Calculated properties

rev-vdW-DF2 predicts that Hf substituting for Ca in CaRh2Ge2 (I4/mmm) (1 in 5) has a D(E) averaged from about 0.4 eV below to about 0.4 eV above EF of 0.407 states/eV per atom.
r2SCAN+D3(BJ) predicts that orthorhombic Bi2SeSCl2 (No. 26) has a volume per atom of 27.3 Å3/atom.
WC predicts that the (110) tetragonal Hf5Zn3 surface (No. 123) (t_film = 11.3 Å) has a D(E) averaged from about 0.2 eV below to about 0.2 eV above EF of 0.950 states/eV per atom.
r2SCAN predicts that the (10-10) surface of MgS (P63mc) (6.9 Å film) has a calculated smallest direct gap of 3.483 eV.
LDA predicts that trigonal SnO2 (No. 164) has a calculated Eg of 1.84 eV. As measured, SnO2 (tetragonal) has a band gap of 3.6 eV (bulk value).
PBEsol gives TaMnIr2 (P4/mmm) a D(E) averaged from about 0.4 eV below to about 0.4 eV above EF of 0.744 states/eV per atom, a spin polarisation in the vicinity of the Fermi level of -30.22 % and a maximum local spin moment of 2.058 μ_B.
r2SCAN gives the (001) surface of MnNi5Zn6 (Immm) (16.9 Å film) a D(E) averaged from about 0.2 eV below to about 0.2 eV above EF of 0.402 states/eV per atom, a spin polarisation in the vicinity of the Fermi level of -12.89 % and a maximum local spin moment of 3.760 μ_B.
r2SCAN predicts that neutral interstitial strontium in tetragonal Sr2AuAl7 (No. 99) (40-site supercell) has a D(E) averaged from about 0.4 eV below to about 0.4 eV above EF of 0.280 states/eV per atom.